{"formula": "amorphous InGaZnO4", "case": "O atom (bonded to 1 In, 1 Ga and 1 Zn; to 2 In, 1 Ga and 1 Zn without the defect; 3.05 Å from the defect) at interstitial H (charge -1; as a hydroxyl; nearest metals Zn at 2.3 Å, Zn at 2.5 Å, Zn at 2.6 Å, In at 2.7 Å and Ga at 3.3 Å)", "xc": "r2SCAN meta-GGA", "remark": "not checked against measurements; a learned potential made the glass; it may ionize in a larger cell; metals trap two of the electrons, and in HSE06 such forms are almost never as stable as charge +1; without the cell's charged background, about 0.2 eV higher per unit of positive charge; with the core hole its sign may differ", "O 1s binding energy shift without final-state effects, relative to the O average in the defect-free film [eV]": -0.46, "O 1s BE shift (initial state only, same atom, defective minus pristine) [eV]": -0.76}